Calculated properties

When CH₂CH(CH₂)O(a) → CH₂CH(CH)O(a) + H(a) on the Pt(111) facet is calculated with harmonic transition-state theory on RPBE//rev-vdW-DF2, the log10(k_f/s⁻¹) at 200 °C is 1.7, the log10(k_f/s⁻¹) at 300 °C is 3.7, the log10(k_f/s⁻¹) at 400 °C is 5.1 and the log10 of the reverse rate constant in s⁻¹ at 300 °C, per site at unit coverages is 8.4.

We ran harmonic transition-state theory on optB88-vdW//rev-vdW-DF2 on Al(CH₃O)(CH₃)₂(ads) → Al(CH₃O)(CH₃)(ads) + CH₃(ads) on Al-terminated ZrAl3-type ZrAl₃(110) (remark: the same calculation in rev-vdW-DF2 missed its lab check on barriers; no saddle, as the path falls straight to the products) and found that its log10(k_f/s⁻¹) at 200 °C is 13.0, its log10(k_f/s⁻¹) at 300 °C is 13.1, its log10(k_f/s⁻¹) at 400 °C is 13.1, its log10 of the reverse rate constant in s⁻¹ at 300 °C, per site at unit coverages is 11.0 and its reactive sticking coefficient at 300 °C (log10) is 0.0.

When the reaction cyclo[CH2CH2CH2CH2CH2]* → cyclo[CH2CH2CH2CH2CH]* + H* on Ir(100) is calculated with harmonic transition-state theory on RPBE//rev-vdW-DF2 (remark: the reactant is unbound in this method, so this means little), the log10(k_f/s⁻¹) at 200 °C is 8.0, the log10(k_f/s⁻¹) at 300 °C is 8.8 and the log10(k_f/s⁻¹) at 400 °C is 9.5.

When the reaction CH3O* → HCHO* + H* on Al/Ru-terminated RuAl(110) is calculated with harmonic transition-state theory on r²SCAN+rVV10//rev-vdW-DF2 (remark: the same calculation in rev-vdW-DF2 missed its lab check on barriers; the slab's lower magnetic state isn't used), the log10(k_f/s⁻¹) at 200 °C is 7.7, the log10(k_f/s⁻¹) at 300 °C is 8.5, the log10(k_f/s⁻¹) at 400 °C is 9.1 and the log10 of the reverse rate constant in s⁻¹ at 300 °C, per site at unit coverages is 4.4.